Computed values

Ga3B2As4Sb in R3m
functional: PET-MAD-S 1.6 (machine-learned potential)
lowest ω_opt(Γ) (< 0 if imaginary): 41.50 1/cm

monoclinic Sn₂Cu₂Ba in C2/m, #12
functional: WC
lowest ω_opt(Γ) (< 0 if imaginary): 87.05 1/cm

zircon-type ScVO4 in I41/amd, at 4 GPa
functional: GGA-PBEsol
lowest ω_opt(Γ) (< 0 if imaginary): 76.48 1/cm

rhombohedral Pt₃Ru₂ in R3̄m, #166
functional: r²SCAN
lowest ω_opt(Γ) (< 0 if imaginary): 47.76 1/cm